Computed values

r2SCAN run on Cr₄CoNiB₄ (Pmmm), periodic 1/1 multilayer finished: mean nearest-neighbour (NN) distance of nickel for a coordination number of 4 = 1.998 Å